At the r²SCAN+rVV10 level, tricarbonyl(1,3-cyclohexadiene)ruthenium adsorbed on a full inhibitor layer of (dimethylamino)trimethylsilane (bound by SiMe3(NMe2) → SiC5H14N* + ½ H2; 1.9 per nm²) on clean (0001) surface of ruthenium (supercell area of 1.57 nm²) (remark: it binds more strongly between the inhibitors) shows a shortest distance from the molecule's H to an inhibitor's H of 2.17 Å, a height of the precursor's Ru above the undisturbed layer's top heavy atom of 2.1 Å and a net Bader charge of the adsorbed molecule of -0.02 e.